DFT results

ωB97X-D3(BJ) gives gaseous Zn(Me-amd)2⁺ (doublet, cation of: bis(N,N'-dimethylacetamidinato)zinc) a shortest central atom–ligand distance d(Zn–N) of 1.980 Å, a maximum Zn–N distance (central atom to ligand) of 2.130 Å, a smallest angle between two Zn–N bonds at the same Zn atom of 61 degrees and a maximum N-Zn-N angle of 136 degrees.

ωB97X-D3(BJ) gives gaseous Zn(NHMe)2⁺ (doublet, cation of: bis(methylamido)zinc) a shortest central atom–ligand distance d(Zn–N) of 1.769 Å, a maximum Zn–N distance (central atom to ligand) of 1.872 Å and a N–Zn–N valence angle of 179 degrees.